Calculated properties

r2SCAN-D4//ωB97X-D3(BJ) run on the gas-phase abstraction Co(tmeda)Cl2 + OH → Co(CH3N(CH2)CH2CH2N(CH3)CH3)Cl2 + H2O, tmeda: tetramethylethylenediamine (remark: the same calculation in ωB97M-V missed its lab check on transition metals' reaction enthalpies; spin-contaminated) finished: 298 K reaction enthalpy = -166.6 kJ mol⁻¹
r2SCAN-D4//ωB97X-D3(BJ) run on homogeneous gas-phase silylation step NbI5 + SiH2Cl2 → Nb(SiHCl2)I4 + HI (remark: not checked against measurements; an atom bridges the metal and another atom in the product) finished: 298 K reaction enthalpy = 85.4 kJ mol⁻¹